Simulation summary

According to HSE06 hybrid DFT, Mg2HgZn3Se6 [P3m1, #156] has a calculated VBM–CBM gap of 1.42 eV. At the HISS level, Hf4AlAsN2 [P-6m2] shows a calculated VBM–CBM gap of 0.00 eV. At the rev-vdW-DF2 level, Pb4CdSe2Te3 [R3m, #160] shows a calculated VBM–CBM gap of 0.58 eV. At the DFT (PBEsol) level, RhB [P-6m2, #187] shows a calculated VBM–CBM gap of 0.00 eV.